DFT results

MnPTe3 (C2, no. 5) by r2SCAN0 → calculated energy band gap 0.00 eV
In5P2As3 (Imm2), +2% biaxial strain in the (010) plane, other dimensions held by PET-MAD-S 1.6 (machine-learned potential) → total energy per atom referenced to zero strain 9.216 meV atom⁻¹, mean biaxial stress (tension positive) 2.583 GPa